At the r2SCAN molecular dynamics level, the recoil ejection of H2O from the surface of amorphous SiO2 bearing free OH, reconstructed and then loaded with 2.8 HCl per square nanometre (kick along the outward normal to the group H2O as a whole, which has no covalent bonds to the surface and whose O lies 0.83 Å below the highest atom, 1.45 nm² cell at 0 K, one trajectory after a recoil of 1.018 eV) (remark: may be off, as the trajectory didn't conserve energy well; a learned potential made the glass) shows a force on the H2O group directed back towards the surface at 133.3 fs of 0.14 eV/Å and a force on the H2O group directed back towards the surface at 158.8 fs of 0.08 eV/Å.